Computed values

r2SCAN meta-GGA run on amorphous InGaZnO4, H atom (neighbours Zn at 1.66 Å (which has 3 O), Ga at 1.71 Å (3 O); nearest O at 2.71 and 2.80 Å) at an O vacancy holding one H (charge -1; as H on metal; the missing O was bonded to 1 Ga and 2 Zn; nearest metals Ga at 1.8 Å, Zn at 2.1 Å, In at 2.5 Å, Zn at 3.0 Å and Zn at 3.4 Å) (remark: such values missed their lab check, which had only other elements; a learned potential made the glass; metals trap two of the electrons, and in HSE06 such forms are almost never as stable as charge +1; includes a lasting rearrangement of the glass) finished: C_Q (e²qQ/h) of ²H = 0.069 MHz, electric-field-gradient (EFG) asymmetry η = 0.34